* a-GaZnO (Ga:Zn = 5:1), O atom (bonded to 2 Ga and 1 Zn; 3.43 Å from the defect) at an O vacancy holding one H (charge +1; as H on metal; the missing O was bonded to 3 Ga; nearest metals Ga at 1.6 Å, Ga at 1.9 Å, Ga at 2.3 Å, Ga at 3.2 Å and Ga at 3.6 Å): r²SCAN (remark: such values missed their lab check; a learned potential made the glass; includes a lasting rearrangement of the glass) ¹⁷O C_Q 4.75 MHz, EFG asymmetry parameter η 0.20
* F on O's site in amorphous In-Ga-Zn oxide (In:Ga:Zn = 1:2:1), at an O site originally bonded to Ga at 1.88 Å, Ga at 1.93 Å, Ga at 1.98 Å: HISS (remark: a learned potential made the glass; not checked against measurements; one site in one model) Fermi level, counted upwards from the conduction band minimum, at which the ion takes two electrons and parts into a neutral O vacancy and a distant ion (charge +1) 0.51 eV